DFT results

| Formula | System | Method | Remark | Result |
|---|---|---|---|---|
| (101) surface of α-cristobalite SiO2 with 4.9 Q³ silanols/nm² | band of the Si-O stretch of O bonded to Si and Zn (one mode per cell) at the reacting site after the step Zn-O-H* + HfCl4 → Zn-O-HfCl3* + HCl (earlier: ZnMe2 binds at O-H and loses Me as CH4, then H2O replaces the grafted group's Me with OH, releasing CH4), 1.6 nm² cell | DFT-PBEsol | not checked against measurements; the product may have lower forms; rough, from few k-points | I_IR per cell (in-plane, x + y) 290 km/mol |
| amorphous InGaZnO4 with 6.9 OH per nm² | band of the bend of OH bonded to Ga and In (the 3rd highest in wavenumber of 3 such; 2 modes per cell) at the reacting site before the step O-H* + AlMe3 → O-AlMe2* + CH4, 1.2 nm² cell | DFT-PBEsol | not checked against measurements; one small patch, and a learned potential made the glass; rough, from few k-points | I_IR per cell (in-plane, x + y) 250 km/mol |
| H-terminated Si(111) (apart from the reaction site) | band of the umbrella of BH3 bonded to Si (one mode per cell) at the reacting site after the step B2H6(g) → BH3* + BH3(g) (at two neighbouring top atoms (bare Si and bare Si)), 1.2 nm² cell | r2SCAN+rVV10 | not checked against measurements; the product may have lower forms | out-of-plane IR intensity per cell 54 km/mol |
| β-Si3N4(0001) covered with NH2 (6.0 nm⁻²) and NH (6.0 nm⁻²) | band of the twist of CH2 bonded to C and N (the higher in wavenumber of 2 such; one mode per cell) at the reacting site before the step N-Hf(NH2)(NEtMe)2* + NH3 → N-Hf(NH2)2(NEtMe)* + HNEtMe (earlier: Hf(NEtMe)4 binds at N-H and loses NEtMe as HNEtMe, then NH3 replaces the grafted group's NEtMe with NH2, releasing HNEtMe), 1.5 nm² cell | DFT-PBEsol | not checked against measurements | out-of-plane IR intensity per cell 5.5 km/mol |